Calculated properties

compound & symmetry & system & theory & remark & result \\
\hline
NiFe2 & I4/mmm & - & DFT-PBEsol & - & computed band gap 0.00 eV \\
GeSc3SbS7 & P3m1 & - & rVV10 & - & mean electron effective mass 1.43 m_e \\
CuMg2O2Cl2 & I4/mmm & - & DFT (LDA) & doubtful: it relaxed to a cell whose proportions differ from the given one's by over 8% & density of states within about 0.2 eV of the Fermi level 0.145 states/eV per atom \\
Sr2NbRuO6 & P4/mbm & - & DFT (LDA) & - & formation energy -2.93 eV/atom \\
B13C2 & R-3m & (10-10) plane strained biaxially by -1.5% & DFT-PBE & - & volume 7.3 Å³/atom \\
SnAg2BaS4 & I222 & under +6.75% shear between [100] and [010] & GLLB-SC & - & computed smallest direct gap 2.038 eV \\
Mo2S3Se & P3m1 & -1% [0001] uniaxial strain & PBE+D3(BJ) & - & lattice constant a 3.181 Å; lattice constant c 12.11 Å; density 5.745 g/cm³; mean distance to the nearest neighbour 2.420 Å; shortest distance from Mo to its first shell of neighbours 2.396 Å; longest distance from Mo to its first shell of neighbours 2.517 Å \\
TiNb2HfC4 & C2/m & - & MACE-MPA-0 (machine-learned potential) & - & volume 11.4 Å³/atom \\